First-principles data

At the HSE06 with spin–orbit coupling level, conduction-band electrons in Ge₂Sb₂Se₅ (P3̄m1, No. 164) shows an absolute Seebeck coefficient S(T = 300 K) at doping level N = 1e+18 cm⁻³ of -291 uV/K, an absolute Seebeck coefficient S(T = 300 K) at doping level N = 1e+19 cm⁻³ of -131 uV/K and an absolute Seebeck coefficient S(T = 300 K) at doping level N = 1e+20 cm⁻³ of -46 uV/K.